Simulation summary

diffusion of the O interstitial or interstitialcy along the Σ3 (112)[1-10] symmetric tilt grain boundary in rock-salt TiN
functional: DFT-r2SCAN
remark: not checked against measurements
point-defect segregation energy from bulk TiN (negative if exothermic): -5.60 eV